Computed values

1. regular Si-Si bond site in the near-interface region of Si(001) with a nitrided SiO₂ dielectric, 1.2 Å into the Si from interface 1, total charge 0, reaction: Si-Si + NH3 → Si-NH2 + H-Si: r2SCAN+rVV10 + transition-state theory with a kT/h prefactor (remark: one path at one site in one model; not checked against measurements) log10 of the zero-point-corrected forward rate per second (at 125 °C) -11.0, log10 of the zero-point-corrected forward rate per second (at 400 °C) -1.0, log10 of the zero-point-corrected reverse rate per second (at 125 °C) -4.0, log10 of the zero-point-corrected reverse rate per second (at 400 °C) 3.2